DFT results

transition state for diffusion of F into the Si-terminated C54-TiSi2(111) surface, axes a < b < c, the most weakly bound atom of an adsorbed layer of 10.3 F atoms/nm² (7 per cell), with the others left on the surface, between its most stable site up to 2.15 Å deep and that 2.15 to 4.3 Å deep | rev-vdW-DF2 (remark: the clean surface is partly reconstructed; the layer reconstructs the surface, and other reconstructions may be lower; the saddle leads to a state with a displaced host atom) | lower of the two F vibrational frequencies perpendicular to the path (host atoms fixed): 250 1/cm | higher of the two F vibrational frequencies perpendicular to the path (host atoms fixed): 395 1/cm